{"compound": "HfTa2N", "space_group": "P4/nmm", "system": "(100) face, 4.9 Å thin film", "method": "DFT (r2SCAN)", "electronic DOS in a window of about ±0.2 eV centered on the Fermi energy [states/eV per atom]": 0.649}
{"compound": "Mg2Ga2S5", "space_group": "P-3m1", "system": "freestanding sheet, 2-layer slab", "method": "PET-OMAD-S+D3(BJ) (machine-learned potential)", "cleavage energy Ecl [J/m^2]": 0.4}
{"compound": "LaCoNiAs2", "system": "(100)-oriented slab, ca. 8 Å thick, outermost lanthanum exchanged for praseodymium", "method": "DFT (PBEsol)", "electronic DOS in a window of about ±0.2 eV centered on the Fermi energy [states/eV per atom]": 1.381, "spin polarization ratio near the Fermi energy [%]": 36.84, "maximum atom-resolved spin moment [μ_B]": 2.117}
{"compound": "Rb2RhF6", "space_group": "P-3m1", "method": "vdW-DF2", "maximum atom-resolved spin moment [μ_B]": 0.693}